Calculated properties

We ran PET-OMat-S (machine-learned potential) on the (010) surface of Ca3Pd2Au (space group Cmmm) (7.4 Å film) and found that its γ_surf is 0.68 J m⁻².
When the Ti2NiZn5 (100) surface (space group I4/mmm) (film thickness 9.6 Å) is calculated with DFT (r2SCAN) (remark: doubtful), the γ_surf is 1.47 J m⁻².
We ran hybrid DFT (HSE06) on the CaBiO2Cl (010) surface (space group P21/m) (film thickness 4.1 Å) and found that its γ_surf is 0.46 J m⁻².
We ran PET-OMAD-S (machine-learned potential) on the CaPd2SiP (100) surface (space group I4mm) (film thickness 8.2 Å) and found that its γ_surf is 1.15 J m⁻².